Calculated properties

PBEsol gives a P-for-O substitution (next to 2 Ge and 1 Sn) in ordered Ge0.5Sn0.5O2 (space group Cmmm) (1 in 16) a substitution energy of 5.86 eV.

PBE gives a S-for-Se substitution (next to 2 Sc and 2 Zr) in Sc2ZrAs2Se2 (space group Pmmm) (1 in 8) a substitution energy of -0.35 eV.

optB86b-vdW gives Nb substituting for W in WSiC2 (space group P63mc) (1 in 8) (remark: doubtful: it includes the strain energy of another functional's geometry) a substitution energy of -0.68 eV.

PBE predicts that a Nb-for-Ta substitution in YTaW4 (space group F-43m) (1 in 4) (remark: doubtful: it includes the strain energy of another functional's geometry) has a substitution energy of 0.05 eV.